{"compound": "OH⁻ attack on Si(SiH3)3–Cl (molecular model of silicon after a halogen etch) in water with rupture of the Si–Cl bond", "system": "reactants plus 2 explicit H2O, etchant conc. 1 M, direct non-adduct route", "method": "PBE0-D3(BJ)/SMD//B3LYP-D4", "remark": "this method missed its lab check; the change with temperature is unreliable; rough, as its top isn't a saddle", "log10 of the Eyring rate constant per bond (s⁻¹) at 80 °C and 1 M etchant": 5.9}
{"compound": "Si–H hydrolysis of SiH3-H (aqueous, NH3-assisted)", "system": "1 M etchant, 3 more waters treated explicitly, associative channel", "method": "PBE0-D3(BJ)/SMD//B3LYP-D4", "remark": "this method missed its lab check; the change with temperature is unreliable; rough, as its top isn't a saddle", "log10 of the Eyring rate constant per bond (s⁻¹) at 80 °C and 1 M etchant": -1.5}
{"compound": "oxidation of Si(SiH3)F2-H at its Si-H bond by H2O2 with added HF in aqueous solution (cluster model of Si)", "system": "nonconcerted oxidation, 3 additional explicit H₂O, 1 M preformed etchant complex", "method": "DLPNO-CCSD(T)/CBS//B3LYP-D4 plus ωB97M-V/SMD solvation", "remark": "this method missed its lab check; the change with temperature is unreliable", "lg(k/s⁻¹) per bond from Eyring theory at 80 °C and c(preassociated etchant) = 1 mol/L": -1.5}
{"compound": "the aqueous cleavage of the Si-O bond of Si(OSiH3)(OH)2-OSiH3 (a cluster model of SiO2) by F⁻", "system": "1 further explicit water, etchant at 1 mol/L, associative path", "method": "PBE0-D3(BJ)/SMD//B3LYP-D4", "remark": "this method missed its lab check; the change with temperature is unreliable; with so few waters the barrier may be far off", "log10 of the Eyring rate constant per bond (s⁻¹) at 80 °C and 1 M etchant": 4.8}